DFT results

formula & system & theory & remark & binding energy E_b (positive = bound) for neutral defects [eV] \\
\hline
baddeleyite-type hafnia & defect pair of a Sn-for-Hf substitution and a Hf monovacancy & hybrid DFT (HSE06) & the host may rearrange around Sn_Hf–v_Hf(0); Sn_Hf–v_Hf can rearrange into a lower defect; the host may rearrange around v_Hf(0) & -0.65 \\